Computed values

4H-silicon carbide, vacancy on the silicon sublattice adjacent to an arsenic-for-silicon substitution, 4H polytype, charge -2, spin 1/2, on the quasi-cubic site of Si and the quasi-cubic site of Si, about C1 symmetry, nucleus: C with 4 Si at 1.87 to 1.91 Å, 2.92 Å from the atom with the most spin | PBEsol on HSE06 geometries | ¹³C isotropic hyperfine parameter a_iso: 13.7 MHz | b(¹³C) (where A∥ = a + 2b): 3.10 MHz | Voronoi atomic spin population ρ: 0.030 electrons